{"compound": "YMn2P2", "space_group": "I4/mmm", "method": "PBEsol+DMFT", "maximum dynamically screened moment of a d shell in the paramagnetic state [Bohr magnetons]": 0.660, "largest equal-time local magnetic moment of any d shell [Bohr magnetons]": 1.979, "ratio of the quasiparticle effective mass to the band mass": 1.724}
{"compound": "CoTeCl", "space_group": "P2_1/m", "method": "r2SCAN+rVV10", "average Cl-site bond length (3 nearest neighbors) [Å]": 2.385}
{"compound": "SrAuSn2", "space_group": "Cmcm", "system": "+2% uniaxial strain along [100]", "method": "r2SCAN+D3(BJ)", "calculated band gap [eV]": 0.00}
{"compound": "Mn2Fe3Co2Ni3", "space_group": "P4/mmm", "method": "PET-OMat-S (machine-learned potential)", "V/N [Å3/atom]": 11.0}
{"compound": "Mo3Co3Cu", "space_group": "R3m", "system": "pressure: 8 GPa", "method": "PBEsol+DMFT", "maximum dynamically screened moment of a d shell in the paramagnetic state [Bohr magnetons]": 0.394, "largest equal-time local magnetic moment of any d shell [Bohr magnetons]": 1.748, "ratio of the quasiparticle effective mass to the band mass": 1.514}
{"compound": "Fe6Cu3PdNi2", "space_group": "P4/mmm", "method": "GGA-PBEsol", "volumetric mass density [g/cm^3]": 9.042, "⟨d_NN⟩ [Å]": 2.500, "lattice parameter a [Å]": 2.526, "average Cu-site bond length (12 nearest neighbors) [Å]": 2.533}
{"compound": "Ba3Mg3In2Ga", "space_group": "P-62m", "system": "biaxial ε_∥ = +2%, (11-20) plane", "method": "HSE", "V/N [Å3/atom]": 33.6}
{"compound": "aluminium tetraoxycarbide", "space_group": "Cmc2_1", "system": "biaxial ε_∥ = -1%, (001) plane", "method": "LAK", "average electron effective mass [m₀]": 0.40}
{"compound": "C20H20S2", "space_group": "P-1", "system": "pressure: 2 GPa", "method": "HSE06+D3(BJ)", "remark": "without LO-TO splitting", "highest Γ-point phonon frequency [1/cm]": 3250}
{"compound": "CsInAs", "space_group": "C2/m", "method": "r²SCAN", "ΔH_f [eV per atom]": -0.58}
{"compound": "CaPt3CuB", "space_group": "P6/mmm", "method": "OFR2", "ΔH_f [eV per atom]": -0.67}
{"compound": "VGe2", "space_group": "Fddd", "method": "r²SCAN", "V/N [Å3/atom]": 15.7}